Task: estimate the LAK with a full core hole on r2SCAN geometries result for an O atom (neighbours Ga at 1.83 Å (which has 4 O), Ga at 1.89 Å (4 O), In at 2.16 Å (6 O)) in InGaZnO₄ with an amorphous structure (quenched structure 5, no defects, broadening of 1 eV, energy axis shifted so the ZnO peak matches experiment) (remark: such values missed their lab check; a learned potential made the glass).
Answer: leading-edge position of the O K-edge XAS at σ_abs = 0.25 Mb 532.28 eV, absorption-weighted mean photon energy ⟨E⟩ at the O K edge from 528 to 548 eV 538.55 eV, X-ray absorption peak energy Ep (O K edge, 1st of 3 peaks) 533.5 eV, energy of the 2nd of 3 peaks in the O K-edge XANES 535.6 eV and position of the 3rd of 3 oxygen K-edge X-ray absorption peaks 538.6 eV